Simulation summary

Task: estimate the MACE-MPA-0 (machine-learned potential) result for ZrTi3Si4 in #6.
Answer: lowest Γ-point phonon frequency excluding acoustic modes (imaginary reported as negative) 129.1 cm-1

Measurements on unstrained AlSb (F-43m) find a smallest direct gap of 2.22 eV (300 K).
Q: What does rSCAN give for wurtzite aluminum antimonide (-2% biaxial strain in the (10-10) plane)?
A: The calculated direct band gap is 1.104 eV.

Task: estimate the DFT (PBE) result for MoNi2Sn in Fm-3m (+0.5% biaxial strain in the (001) plane).
Answer: DOS within ~0.2 eV of EF 1.003 states/eV per atom, average electron speed at the Fermi level 2.327 10⁵ m/s, spin polarization around the Fermi energy 36.93 % and max. atomic spin moment ms 0.844 μB

Q: What does DFT (PBE) give for Hg3Zn in Fm-3m (remark: doubtful: it includes the strain energy of another functional's geometry)?
A: The E_form is 0.15 eV per atom.

In experiments on SiC (β, cubic, F-43m), the formation enthalpy is -65.3 kJ/mol (298 K).
Q: What does PW91 give for wurtzite silicon carbide (started as wurtzite)?
A: The E_form is -0.25 eV per atom.

Q: What does DFT (PBE) give for ZrRu2Nb2N5 in Imm2 (at 15 GPa)?
A: The DOS within ~0.2 eV of EF is 0.474 states/eV per atom.

Q: What does DFT (PBEsol) give for LiPd2Sn in Fm-3m?
A: The DOS within ~0.2 eV of EF is 0.397 states/eV per atom, the average electron speed at the Fermi level is 8.640 10⁵ m/s, the free-carrier plasma energy averaged over all directions is 7.466 eV and the ρ0λ averaged over transport directions is 8.123 10⁻¹⁶ Ω m².

Q: What does DFT (PBE) give for Ru3Ni3P4 in #25?
A: The magnetic moment per atom is 0.01 Bohr magnetons per atom.